Calculated properties

[DFT (r2SCAN)] C vacancy near the interface of SiO2 on the (0001) and (000-1) faces of 4H-SiC, C-terminated (000-1) 4H-SiC/SiO2 interface 2, site 3.1 Å from it on the 4H-SiC side, bonded to 4 Si (remark: one site in one model; the carrier is trapped on other atoms nearby; the same calculation in HSE06 missed its lab check): Fermi level above the 4H-SiC VBM at which charge states +1 and 0 have equal formation energy = 0.97 eV, Fermi level above the 4H-SiC VBM at which charge states 0 and -1 have equal formation energy = 2.14 eV